Calculated properties

formula; symmetry; case; theory; result
orthorhombic Ti5WRu6(001) surface; Immm; film thickness 19.4 Å; r²SCAN+SOC; electronic density of states near the Fermi level (within about 0.2 eV) 0.556 states/eV per atom
tetragonal CaAu4Al8Si; P4mm; neutral gold antisite on the aluminum site (site 1 of 4), 28-site supercell, all Δμ = 0 relative to the elemental phases; SevenNet-0 (machine-learned potential); ΔEf -0.35 eV